{"formula": "a-In-Ga-O (cation ratio In:Ga = 1:2)", "case": "Ga atom (neighbours O at 1.81, 1.88 and 1.94 Å; H at 1.53 Å; nearest metal Ga at 3.04 Å; 1.53 Å from the defect) at an O vacancy holding two H (charge 0; as two H on metals; the missing O was bonded to 2 Ga; nearest metals Ga at 1.7 Å, Ga at 1.9 Å, Ga at 2.6 Å, In at 3.4 Å and In at 3.5 Å)", "xc": "r2SCAN ΔSCF", "remark": "not checked against measurements; a learned potential made the glass; includes a lasting rearrangement of the glass", "gallium 2p core-level binding energy minus its mean value in the film without defects [eV]": 0.06}